First-principles data

Al (space group Fm-3m), constant hydrostatic P = −2 GPa, tension ∥ [111], other σij relaxed, σ and ε referenced to the state under P alone by r2SCAN -> smallest Christoffel matrix eigenvalue ρv² over all directions at 10% tensile strain 17.3 GPa, smallest Christoffel matrix eigenvalue ρv² over all directions at 15% tensile strain 9.4 GPa
reaction cyclo[CH2CH2CH2CHCHCH]* → chd* + H* on Al-terminated RuAl(100), chd: 1,3-cyclohexadiene by optB88-vdW//rev-vdW-DF2 (remark: the same calculation in rev-vdW-DF2 missed its lab check) -> activation energy (Ea) relative to the adsorbed reactant state 1.26 eV
the reaction SiH2N(CH3)2* → SiHN(CH3)2* + H* on Si-terminated Mo5Si3(110) by rev-vdW-DF2 (remark: not checked against measurements) -> ΔE_rxn (species adsorbed separately) -0.18 eV
SiOCH model surface of methylated a-SiO₂ (2.8 Si-CH₃/nm², 1.4 OH/nm²), tricarbonyl(trimethylenemethane)ruthenium adsorbed on a full inhibitor layer of octylphosphonic acid (bound by OctPO3H2 + OH* → PC8H18O3* + H2O; 0.7 per nm²), 1.45 nm² periodic slab model by transition-state theory on rev-vdW-DF2//r2SCAN+rVV10 (remark: not checked against measurements; one patch of a glass that a learned potential made; the slab may have a lower form; with estimated vibrations) -> base-10 logarithm of the rate constant for desorption of the intact molecule in s⁻¹ at 150 °C 12.1
Sn interstitial in a-TiSi, largest-void insertion with ionic relaxation, mean of the per-site values by r2SCAN (remark: not checked against measurements; a learned potential made the glass) -> incorporation energy with respect to bulk Sn 1.29 eV
GaN(10-10) with NH₂ on every surface Ga and H on every surface N, one per atom, reaction N-H* + MoO2Cl2 → N-MoO2Cl* + HCl (first ligand exchange), 0.99 nm² simulation cell by transition-state theory on HSE06-D3(BJ)//r2SCAN+rVV10 (remark: r2SCAN+rVV10 missed its lab check on barriers; a higher saddle may lie on the way; the products lie above the transition state) -> log₁₀ of the first-order rate constant for reaction from the adsorbed state, in s⁻¹, at 100 °C 4.2, log₁₀ of the first-order rate constant for reaction from the adsorbed state, in s⁻¹, at 200 °C 5.9, log₁₀ of the first-order rate constant for reaction from the adsorbed state, in s⁻¹, at 300 °C 7.0, log₁₀ of the first-order rate constant for reaction from the adsorbed state, in s⁻¹, at 400 °C 7.8
electron-impact cracking of IrF₂Cl₂ gas to IrFCl₂⁺ + F + 2e⁻ by r2SCAN-D4//ωB97X-D3(BJ) (remark: not checked against measurements; a ground state's spin is unsure) -> 0 K thermochemical threshold energy 13.36 eV
low-density a-InGaZnO₄ (ρ = 4.75 g/cm³), O atom (bonded to 2 Ga and 1 Zn; 3.94 Å from the defect) at interstitial H (charge +1; as a hydroxyl; nearest metals Ga at 2.3 Å, Ga at 2.6 Å, In at 2.7 Å, Ga at 2.9 Å and Ga at 3.1 Å) by r2SCAN (remark: not checked against measurements; a learned potential made the glass; includes a lasting rearrangement of the glass; without the cell's charged background, about 0.2 eV higher per unit of positive charge; with the core hole its sign may differ) -> O 1s binding energy shift in the initial-state approximation, relative to the O mean in the pristine film 0.34 eV, initial-state O 1s core-level shift (CLS) from the same atom's binding energy in the pristine structure 0.21 eV
CaPbZn (space group P6₃/mmc), relaxed using the r2SCAN functional by r2SCAN+SOC -> average Fermi velocity 6.07 ×10⁵ m/s
freestanding (010)-oriented HfO₂ thin film 6 cation layers thick, cut from the ferroelectric orthorhombic Pca2_1 phase, polar c axis, coverage of 3 H₂O per 26 Å² on each face by r2SCAN on r2SCAN+rVV10 geometries (remark: not checked against measurements; some molecules are loosely bound and turn easily; sensitive to the arrangement of H) -> absolute difference in E_vac between the top and bottom surfaces 0.04 eV
freestanding (101)-oriented ZrO₂ thin film 8 cation layers thick, cut from the ferroelectric orthorhombic Pca2_1 phase, polar axis c, with 1 × (O²⁻ added on the positive face and O²⁻ taken off on the negative face) per 37 Å² cell by one-shot HSE06 on r2SCAN+rVV10 orbitals and geometries (remark: not checked against measurements; includes the effect of the field from its faces' net charge) -> surface excess energy per unit area relative to the parent crystal, averaged over both sides 1.702 J m⁻², energy with respect to the bulk monoclinic (P21/c) phase 554.8 meV per cation, surface charge-pair formation energy E_f with respect to the clean film (per pair, negative when favoured) -0.361 eV
Si-I, Te substitutional (Te_{Si}), charge state +2 by PBEsol -> interatomic separation r(Te-Si) for the 4 Si atoms closest to Te 2.62 angstrom, stretching force constant between tellurium and each of its 4 nearest silicon atoms 4.7 eV/Å²
adlayer of Cp on Si-terminated hexagonal MoSi2(10-11), periodic surface cell of 1.07 square nanometres by rev-vdW-DF2 (remark: not checked against measurements; the surface itself rearranges) -> average formation energy per adsorbate at a coverage of 4.7 nm⁻², relative to gas-phase CH₄ and H₂ 5.88 eV
aqueous species Y(C₄H₄O₆)(H₂O)₅⁺, dodecahedral, singlet, ligand bound by 1 alcohol OH and 2 carboxyl O, protonated at alcohol O and coordinated alcohol O; ligand, in any protonation state: L-tartrate by ωB97M-V/SMD//B3LYP-D4 with no outer waters -> Wiberg bond order, Y–carboxyl O (minimum) 0.40, max WBI(Y–O_carboxyl) 0.42, Wiberg bond order from Y to the ligand's alcohol OH 0.27, lowest Y–H2O bond order (Wiberg) 0.29, largest Y–water Wiberg bond order 0.32
precursor complex for gas-phase conversion of HfI₄ and SiH(NH₂)₃ into HfHI₃ and SiI(NH₂)₃, singlet; second reactant: a molecular model of a hydride on nitride; surface modeled: silicon nitride by PW6B95-D3(BJ)//ωB97X-D3(BJ) (remark: not checked against measurements) -> enthalpy at 298 K with respect to the infinitely separated reactants -98.5 kJ/mol
Zn substituting for one Ru atom 0.8 Å beneath the stepped Ru(10-15) surface by BEEF-vdW on rescaled rev-vdW-DF2 geometries (remark: the same calculation in rev-vdW-DF2 missed its lab check on pure metals) -> substitutional formation energy E_form (Zn supplied by solid zinc, Ru removed to solid ruthenium) -0.66 eV, energy change on moving the impurity to this site from an equivalent site 3.9 Å below the surface -1.03 eV